Calculated properties

ωB97X-D3(BJ) gives the Ga(CH$_{3}$)$_{2}$F···SiF$_{3}$CH$_{3}$ product complex formed by gas-phase ligand exchange between Ga(CH$_{3}$)$_{3}$ and SiF$_{4}$ (singlet) an entropy relative to the separated reactants at 298 K and 1 bar of -131.3 J/(mol K) and a Hirshfeld partial charge summed over the first reactant's atoms of 0.24 e.
ωB97X-D3(BJ) gives the initial complex formed between MoCl$_{2}$F$_{3}$ and HF in the gas phase before protolytic cleavage to MoClF$_{4}$ and HCl (doublet) an entropy relative to the separated reactants at 298 K and 1 bar of -130.7 J/(mol K), a Hirshfeld partial charge summed over the first reactant's atoms of -0.12 e and a net unpaired spin population on the atoms from the first reactant of 0.99.
ωB97X-D3(BJ) gives the reactant complex for gas-phase abstraction from Ti(CH$_{3}$)Cl$_{3}$ by atomic oxygen to give Ti(CH$_{2}$)Cl$_{3}$ and OH (triplet) an entropy relative to the separated reactants at 298 K and 1 bar of -96.6 J/(mol K), a r_Ti–O (extra reactant–reactant bond) of 1.80 Å, a Mayer bond index of the additional Ti–O bond joining the two reactants of 1.18, a Hirshfeld partial charge summed over the first reactant's atoms of 0.19 e and a net unpaired spin population on the atoms from the first reactant of 1.11.
ωB97X-D3(BJ) gives the initial complex formed between Ga(C$_{2}$H$_{5}$)(OH)$_{2}$ and H$_{2}$O in the gas phase before protolytic cleavage to Ga(OH)$_{3}$ and C$_{2}$H$_{6}$ (singlet) an entropy relative to the separated reactants at 298 K and 1 bar of -134.2 J/(mol K) and a Hirshfeld partial charge summed over the first reactant's atoms of -0.18 e.
ωB97X-D3(BJ) gives the SiH(CH$_{3}$)$_{3}$···GeH$_{2}$ reactant complex on the gas-phase insertion pathway to CH$_{3}$Si(CH$_{3}$)$_{2}$GeH$_{3}$ (singlet) an entropy relative to the separated reactants at 298 K and 1 bar of -130.1 J/(mol K) and a Hirshfeld partial charge summed over the first reactant's atoms of 0.16 e.
ωB97X-D3(BJ) predicts that the reactant complex of the gas-phase ligand exchange Zr(C2H5)F3 + Zn(C2H5)2 → Zr(C2H5)2F2 + Zn(C2H5)F (singlet) has an entropy relative to the separated reactants at 298 K and 1 bar of -182.7 J/(mol K) and a Hirshfeld partial charge summed over the first reactant's atoms of -0.13 e.
ωB97X-D3(BJ) gives the reactant complex of the gas-phase reaction Ru(C2H5)Cp(CO)2 + Si(OH)3(Si(OH)3) → Ru(Si(OH)3)Cp(CO)2 + Si(OH)3(CH2CH3) (singlet; second reactant: a molecular model of an oxygen vacancy, which is an Si-Si bond; surface modeled: silica) an entropy relative to the separated reactants at 298 K and 1 bar of -189.1 J/(mol K) and a Hirshfeld partial charge summed over the first reactant's atoms of 0.02 e.
ωB97X-D3(BJ) predicts that the reactant complex of the gas-phase ligand exchange Ni(dmap)2 + AlH3 → NiH(dmap) + AlH2(dmap) (singlet; dmap: 1-dimethylamino-2-propoxide) (remark: spin-contaminated) has an entropy relative to the separated reactants at 298 K and 1 bar of -154.4 J/(mol K), a r_Ni–Al (extra reactant–reactant bond) of 2.76 Å, a Mayer bond index of the additional Ni–Al bond joining the two reactants of 0.15, a Hirshfeld partial charge summed over the first reactant's atoms of 0.28 e and an absolute value of the total spin population summed over the first reactant's atoms of 0.01.
ωB97X-D3(BJ) predicts that the CoHCl···Al(CH$_{3}$)$_{2}$Cl product complex formed by gas-phase ligand exchange between CoCl$_{2}$ and AlH(CH$_{3}$)$_{2}$ (quartet) has an entropy relative to the separated reactants at 298 K and 1 bar of -149.9 J/(mol K), a r_Cl–Al (extra reactant–reactant bond) of 2.31 Å, a Mayer bond index of the additional Cl–Al bond joining the two reactants of 0.60, a Hirshfeld partial charge summed over the first reactant's atoms of 0.09 e and a net unpaired spin population on the atoms from the first reactant of 2.90.
ωB97X-D3(BJ) predicts that the reactant complex of the gas-phase oxidative addition NbCp(CO)3 + HI → NbHCpI(CO)3 (singlet) has an entropy relative to the separated reactants at 298 K and 1 bar of -139.9 J/(mol K) and a Hirshfeld partial charge summed over the first reactant's atoms of -0.21 e.
ωB97X-D3(BJ) gives the complex between the products Ga(CH$_{2}$)(CH$_{3}$)$_{2}$ and OH of the gas-phase Ga(CH$_{3}$)$_{3}$ + O abstraction reaction (triplet) an entropy relative to the separated reactants at 298 K and 1 bar of -83.2 J/(mol K), a r_Ga–O (extra reactant–reactant bond) of 1.81 Å, a Mayer bond index of the additional Ga–O bond joining the two reactants of 1.08, a Hirshfeld partial charge summed over the first reactant's atoms of 0.42 e and a net unpaired spin population on the atoms from the first reactant of 1.95.
ωB97X-D3(BJ) (ωB97X-V for some structures) gives the product complex of the gas-phase ligand exchange NiH(tmeda)Cl + AlH3 → NiH2(tmeda) + AlH2Cl (triplet; tmeda: tetramethylethylenediamine) (remark: a ground state's spin is unsure) an entropy relative to the separated reactants at 298 K and 1 bar of -156.7 J/(mol K).
ωB97X-D3(BJ) gives an intermediate of the gas-phase ligand exchange Ti(N(CH3)2)4 + SiH2I2 → Ti(N(CH3)2)3I + SiH2IN(CH3)2 (singlet, with both the old and the new bonds) an entropy relative to the separated reactants at 298 K and 1 bar of -215.0 J/(mol K) and a Hirshfeld partial charge summed over the first reactant's atoms of 0.20 e.
ωB97X-D3(BJ) predicts that the reactant complex of the gas-phase ligand exchange Ga(CH3)3 + Si(CH3)3(N(CH3)2) → Ga(N(CH3)2)(CH3)2 + Si(CH3)4 (singlet) has an entropy relative to the separated reactants at 298 K and 1 bar of -211.5 J/(mol K) and a Hirshfeld partial charge summed over the first reactant's atoms of -0.27 e.
ωB97X-D3(BJ) predicts that the product complex of the gas-phase ligand exchange Ru(CH3)Cl3 + Al(CH3)3 → Ru(CH3)2Cl2 + Al(CH3)2Cl (singlet) (remark: a ground state's spin is unsure) has an entropy relative to the separated reactants at 298 K and 1 bar of -185.0 J/(mol K).